Calculated properties

* ordered TaW0.5Mo0.5 (No. 123), (110) slab, 9.1 Å film: DFT-LDA density of states N(E) averaged over approximately E_F ± 0.2 eV 0.871 states/eV per atom
* Fe2PtPdNi2 (No. 123), (101) slab, 5.1 Å film: HSE06 hybrid DFT density of states N(E) averaged over approximately E_F ± 0.2 eV 0.403 states/eV per atom, degree of spin polarisation around E_F -29.64 %, maximum atom-resolved spin moment 3.475 μ_B